HSE06 on r2SCAN geometries gives an In atom (with a share of the trapped electrons; neighbours O at 2.12, 2.23, 2.25, 2.29 and 2.40 Å; nearest metal Ga at 2.90 Å; 2.04 Å from the defect) at an O vacancy (charge 0; the missing O was bonded to 2 In, 1 Ga and 1 Zn; nearest metals Ga at 1.4 Å, In at 2.0 Å, Zn at 2.5 Å, In at 2.7 Å and Zn at 3.2 Å) in amorphous InGaZnO4 (a-InGaZnO4) (remark: such values missed their lab check, which had only other elements; a learned potential made the glass) a C_Q (e²qQ/h) of ¹¹⁵In of 149 MHz and a η (EFG) of 0.87.